First-principles data

Q: What does DFT (PBEsol) give for Ga₃AlN₄ (space group No. 156)?
A: The static εr is 9.9.

Task: estimate the DFT (PBE) result for ScInN₂ (space group No. 156) (cell parameters taken from ScGaN₂).
Answer: static εr 11.2

Q: What does DFT (PBEsol) give for SiO₂ (space group No. 152)?
A: The static εr is 4.7.
In the lab, it shows a static permittivity of 4.5 (hexagonal, at 1 MHz).

Task: estimate the DFT (PBE) result for hexagonal Li₃P (space group No. 194).
Answer: static εr 11.9

Task: estimate the DFT (PBEsol) result for SrCaPI (space group No. 25) (remark: doubtful).
Answer: static εr 9.6

Task: estimate the DFT (PBE) result for Zn₂SSe (space group No. 115).
Answer: static εr 10.1

Task: estimate the DFT (PBE) result for double perovskite Ba₂CaTeO₆.
Answer: static εr 22.5

Q: What does PBE+D3(BJ) give for W₂S₃Se (space group No. 156) (at 1.5 GPa)?
A: The static εr is 12.6.